We ran r²SCAN+rVV10 on the etch step (*Si)3SiBr + H2O(g) → (*Si)2SiBr(OH) + *SiH (H2O breaking the Si-Si back bond) on Br-terminated Si(111) (one Br per surface Si atom) (1.15 nm² surface cell) (remark: this method missed its lab check on barriers; a higher saddle may lie on the way) and found that its activation barrier (from the adsorbed state) is 2.68 eV, its transition-state energy (relative to the separated reactants) is 2.60 eV, its reverse barrier is 1.87 eV and its overall barrier (largest rise from any state to a later one) is 2.68 eV.
When the reaction butanal → C4H8O(CH3)* (in which the surface's Si-C bond parts, with what it took from the surface in brackets) on methylated amorphous SiO2 with 2.8 × 10¹⁴ Si-CH3/cm² and 1.4 × 10¹⁴ OH/cm² (SiOCH model) (1.45 nm² supercell) is calculated with HSE06-D3(BJ)//r²SCAN+rVV10 (remark: r2SCAN+rVV10 missed its lab check on barriers; one patch of a glass that a learned potential made; the slab may have a lower form), the activation barrier (from the adsorbed state) is 2.83 eV and the transition-state energy (relative to the separated reactants) is 1.93 eV.